Simulation summary

RbMnCrSe3 [P2_1/m, #11] / r2SCAN+rVV10 / net magnetic moment μ 0.00 μB/atom
Sr2Te2S5 [P-1, #2] / r2SCAN+rVV10 / bulk modulus K 33 GPa
Rb3Ba2RhO6 [C2/m] / r²SCAN / μ_Rh 0.94 Bohr magnetons
Y2Ni4Ga3Si [P-4m2] / r²SCAN / Y 4d projected DOS at the Fermi level (states/eV per Y atom) 0.65 / Ni 3d projected DOS at the Fermi level (states/eV per Ni atom) 0.44 / Ga 4s projected DOS at the Fermi level (states/eV per Ga atom) 0.046 / Ga 4p projected DOS at the Fermi level (states/eV per Ga atom) 0.41 / Si 3p projected DOS at the Fermi level (states/eV per Si atom) 0.27
Sc2Co3Ga5 [Ibam, #72] / r²SCAN / largest magnetic moment from the spin density integrated over an atomic sphere 0.87 Bohr magnetons
IrSn2 [Cmce, #64] / r²SCAN / bare intraband plasma frequency ħω_p 4.04 eV / minimum unscreened plasma energy over polarizations 2.03 eV / lowest plasmon frequency 16.52 eV / αs (opaque sample) 47 % / visible transmittance T_vis at a film thickness of 10 nm 32 % / width of the hyperbolic frequency range 0.00 eV
La2RhAl [Amm2] / r²SCAN / Al 3p orbital occupancy per atom 2.0 / band center ε_3p − EF of occupied Al states -1.84 eV
Mg5CuAu4 [P4/mmm] / r²SCAN / elastic stiffness C11 109 GPa / elastic stiffness C12 77.7 GPa / elastic stiffness C13 79.9 GPa / elastic stiffness C33 109 GPa / elastic stiffness C44 58.4 GPa / elastic stiffness C66 60.3 GPa
Zr4Mo3 [P6/mmm, #191] / r²SCAN / elastic stiffness C11 227 GPa / elastic stiffness C12 155 GPa / elastic stiffness C13 94.5 GPa / elastic stiffness C33 203 GPa / elastic stiffness C44 36.6 GPa
Ac2Au3Al4Ge [P-4m2] / r²SCAN / Re(ε) at 633 nm 0.04 / imaginary part of the relative permittivity at 633 nm 15
TiCrCu4Al2 [P4/mmm, #123] / r²SCAN / nearest-neighbour Cu–Al distance 2.57 Å / nearest-neighbour Ti–Cu distance 2.57 Å / nearest-neighbour Cr–Cu distance 2.60 Å
C14H24F4N4Ti [P-1, #2] / r2SCAN + SOC / valence-band spin splitting 0.00 meV / coefficient α of the SOC-induced valence-band spin splitting 0.00 eV Å / spin splitting of the conduction band 0.00 meV / spin-splitting strength α in the conduction band 0.00 eV Å
Sr3Ni2Cu2As4 [P-3m1, #164] / r²SCAN / Cu quadrupolar coupling constant CQ (absolute value) 53.8 MHz / max. NQR freq. (Cu) 26.9 MHz
Ba2TiSe4 [P2_1/m, #11] / r2SCAN+rVV10 / ratio of bulk to shear moduli (K/G) 2.18 / compressional wave velocity 3.20 km/s / speed of sound (transverse waves) 1.71 km/s / Debye velocity 1.91 km/s / Debye temperature 181 K / minimum lattice contribution to the thermal conductivity 0.37 W/m-K
Ca3Mn4Si4 [I-43m, #217] / r²SCAN / Mn quadrupolar coupling constant CQ (absolute value) 28.6 MHz / max. NQR freq. (Mn) 7.68 MHz / zz component of the Si electric-field-gradient tensor in its principal axis system -3.56 ×10²¹ V/m² / Si-site field-gradient asymmetry parameter 0.36
Ta2PdPt6 [C2/m, #12] / r²SCAN / nearest-neighbour Pt–Pt distance 2.66 Å / nearest-neighbour Ta–Pt distance 2.71 Å / nearest-neighbour Pd–Pt distance 2.76 Å
SrAg2GaSn [I4mm, #107] / r²SCAN / Re(ε) at 633 nm -2.7 / imaginary part of the relative permittivity at 633 nm 13
Er6CoBr10 [P-1] / r2SCAN+rVV10 / total magnetic moment without the 4f contribution 1 μB per formula unit / magnetization excluding 4f moments 0.024 T
MgAg3Al2 [P63/mmc] / r²SCAN / CIE L* 87 / a* coordinate in CIELAB color space 3 / colour coordinate b* -3 / C*ab 4
Sr3(BO3)2 [R-3c, #167] / HSE / calculated direct band gap 6.31 eV / calculated E_gap with SO coupling 6.29 eV
CsLiIn2Cl8 [R-3, #148] / HSE / calculated VBM–CBM gap 5.00 eV
C8H12CdN8O4 [P21/c] / r2SCAN+rVV10 / N 2p orbital occupancy per atom 3.3 / occupied N 2p band center relative to the valence band maximum -4.19 eV / H 1s orbital occupancy per atom 0.5 / occupied H 1s band center relative to the valence band maximum -6.70 eV
LiAg5Br6 [P3m1, #156] / r2SCAN+rVV10 / formation energy -0.57 eV atom⁻¹
EuZn2Si2O7 [Cmcm, #63] / r²SCAN / zz component of the Eu electric-field-gradient tensor in its principal axis system 18.5 ×10²¹ V/m² / Eu-site field-gradient asymmetry parameter 0.31 / Eu quadrupolar coupling constant CQ (absolute value) 403 MHz / max. NQR freq. (Eu) 119 MHz / zz component of the Zn electric-field-gradient tensor in its principal axis system 1.55 ×10²¹ V/m² / Zn-site field-gradient asymmetry parameter 0.24